Computed values

TASK run on V_O with 2 N substituting for 2 adjacent O, near the amorphous HfO2/amorphous In2O3 interface, 5.4 Å from interface 1 on the amorphous HfO2 side (remark: one site in one model; one charge is only metastable; involves a charge at which two N have bonded as N2 or its anion; the defect moves or rebonds away from this site; includes a wider rearrangement of the stack; an unsure charge correction; the same calculation in HSE06 missed its lab check) finished: +6/+5 CTL referenced to the VBM of amorphous In2O3 = 2.17 eV